First-principles data

(H3O)2LiTiF6 in C2/m by r²SCAN+U+rVV10 → E_hull 40 meV/atom, crystal density 2.32 g cm⁻³